DFT results

Q: What does LAK ΔSCF on r²SCAN geometries give for an In atom (with a share of the trapped electrons; neighbours O at 2.15, 2.21, 2.28, 2.31 and 2.34 Å; nearest metal Zn at 2.74 Å; 1.95 Å from the defect) at an O vacancy (charge 0; the missing O was bonded to 3 In and 2 Zn; nearest metals Zn at 1.6 Å, In at 1.9 Å, In at 2.4 Å, Zn at 2.4 Å and In at 2.7 Å) in amorphous In-Zn oxide (In:Zn = 1:2) (remark: not checked against measurements; a learned potential made the glass; includes a lasting rearrangement of the glass)?
A: The In 3d chemical shift in binding energy, referenced to the average of all In sites in the defect-free film is -0.47 eV.

Task: estimate the r²SCAN ΔSCF on HSE06 geometries result for an In atom (bonded to 5 O at 2.04 to 2.44 Å and 1 F at 2.30 Å; bonded to the added F; 1.3 Å into the amorphous InGaZnO4 from the interface) at an O vacancy with added F (charge +1; 0.5 Å into the amorphous SiO2 from the interface) in a stack of a-SiO2-coated a-InGaZnO4 (model structure 2) (remark: atoms' shifts narrowly missed their lab check; one small model of the interface; includes a wider rearrangement of the stack).
Answer: In 3d binding energy shift with respect to the same atom without the defect 0.72 eV

Q: What does LAK ΔSCF on r²SCAN geometries give for an In atom (neighbours O at 2.00, 2.04, 2.08 and 2.12 Å; nearest metal Zn at 2.93 Å; 2.39 Å from the defect) at an O vacancy (charge +2; the missing O was bonded to 3 In and 1 Ga; nearest metals In at 2.4 Å, In at 2.4 Å, In at 2.5 Å, Ga at 2.6 Å and Ga at 2.6 Å) in amorphous In-Ga-Zn oxide (In:Ga:Zn = 2:3:1) (remark: not checked against measurements; a learned potential made the glass; includes a lasting rearrangement of the glass; without the cell's charged background, about 0.2 eV higher per unit of positive charge)?
A: The In 3d chemical shift in binding energy, referenced to the average of all In sites in the defect-free film is 0.27 eV.

Task: estimate the r²SCAN ΔSCF result for Al on Hf's site next to In on Hf's site in monoclinic HfO2 (P21/c) (charge -2, atom: In with 7 O at 2.11 to 2.54 Å, part of the defect) (remark: such values missed their lab check, which had only other elements).
Answer: In 3d core-level binding energy shift relative to substitutional In on the Hf site in charge state -1 -0.02 eV, initial-state term of ΔE_B(In 3d) (reference: In on the Hf site, defect charge -1) -0.01 eV and core-hole screening contribution to the In 3d binding-energy shift with respect to substitutional In_Hf with charge -1 -0.01 eV